Calculated properties

Formula, System, Functional, Remark, Quadrupole coupling C_Q of ¹⁷O [MHz]
amorphous InGaO_x (In/Ga = 1/1), "O atom (bonded to 1 In and 2 Ga at 1.86 to 2.17 Å), sample 4, generated by quenching, no defect introduced", r2SCAN with semicore states, such values missed their lab check; a learned potential made the glass, 4.05